Simulation summary

Ga4Rh2Ca3 in C2/m by r²SCAN → modulus of rigidity 28.8 GPa, Young's modulus 74.9 GPa, Poisson ratio (ν) 0.30, density 5.31 g/cc, bulk modulus (K) 61.2 GPa, Ranganathan–Ostoja-Starzewski anisotropy index 1.2
ZnY5 in C2/m by r²SCAN → modulus of rigidity 27.8 GPa, Young's modulus 68.5 GPa, Poisson ratio (ν) 0.23, density 4.70 g/cc, bulk modulus (K) 42.5 GPa, Ranganathan–Ostoja-Starzewski anisotropy index 0.35
TiAs in P6_3/mmc by r²SCAN → modulus of rigidity 79.4 GPa, Young's modulus 197 GPa, Poisson ratio (ν) 0.24, density 5.90 g/cc, bulk modulus (K) 127 GPa, Ranganathan–Ostoja-Starzewski anisotropy index 0.63
Al2GaIr3 in P4/mmm by r²SCAN → modulus of rigidity 101 GPa, Young's modulus 268 GPa, Poisson ratio (ν) 0.32, density 14.3 g/cc, bulk modulus (K) 251 GPa, Ranganathan–Ostoja-Starzewski anisotropy index 0.23